{"formula": "Y2Sc4O9", "sg": "R3", "case": "N atom occupying an O lattice site (N_O) (site 3 of 5), 11.1% N substitution", "xc": "PBE0", "calculated ε(lowest unoccupied) − ε(highest occupied) [eV]": 3.332, "total magnetization of the cell [μ_B]": 1, "highest spin moment of any atom [μ_B]": 0.661}